formula	symmetry	system	method	remark	result
TiVO4	Pc	neutral Ti vacancy, 36-atom cell	DFT-r2SCAN	-	electronic DOS in a window of about ±0.4 eV centered on the Fermi energy 0.137 states/eV per atom; degree of spin polarisation around EF 85.04 %; net spin magnetic moment per cell 2 Bohr magnetons; maximum spin magnetic moment on a single atom 0.687 Bohr magnetons
tungsten disulfide	-	neutral W monovacancy (V_W) in a sheet, 36-atom cell	DFT-PBE	-	E_vac − E_VBM 5.39 eV
zinc-blende SiGe	F-43m	-	MACE-MPA-0 (machine-learned potential)	-	enthalpy of formation 0.03 eV/atom
In2CS	R3m	neutral In monovacancy (V_In) (4-fold site), 28-atom cell	DFT (LDA)	-	theoretical energy gap between occupied and unoccupied states 0.000 eV
Ti4WC5	R-3m	Nb dopant on a Ti site (Nb_Ti) (site 2 of 2), 25% Nb	DFT-r2SCAN	-	electronic DOS in a window of about ±0.4 eV centered on the Fermi energy 0.290 states/eV per atom
Bi2Br3I3	Cm	-	r2SCAN+rVV10	-	harmonic average of the effective mass of holes over crystal directions 0.794 m_e
SnPb2Ge8Si3	Cm	-	DFT-PBE	-	enthalpy of formation 0.14 eV/atom
Mo6Ti	C2/m	(100) face, 8.9 Å film	DFT-PBE	doubtful: it includes the strain energy of another functional's geometry	γ_surf 2.93 J/m2